{"compound": "Hf2Te2SeS7", "space_group": "P1", "method": "SCAN", "remark": "doubtful: it includes the strain energy of another functional's geometry", "mixing energy relative to HfTeSe4 and HfTeS4 in the C2/m structure [meV/atom]": -5.882}